formula; space group; system; functional; result
LiY7Ni7CrF40; P1, no. 1; -; r2SCAN+U; bulk modulus 58 GPa
W17InP2; P4/mmm, no. 123; -; r2SCAN; volume 16.6 Å³ per atom
Mo6Ni3GaN2; P21; -; r2SCAN; volume 12.3 Å³ per atom
Zn3Al6SiP4Se8; I-42m, no. 121; -; r2SCAN; net moment 0.00 μB per atom
FeV3N4(001) surface; Cm, no. 8; -; r2SCAN; surface energy 1.78 J/m²
Mg6SbPN2; Fm-3m; start: r²SCAN; GW (G0W0 from r2SCAN); calculated band gap 2.30 eV
ZnBeS2; Cm, no. 8; -; r2SCAN; energy of formation -1.08 eV per atom
MnAg3In2; Pm, no. 6; -; r2SCAN; "shear modulus 32 GPa; Young's modulus 86 GPa"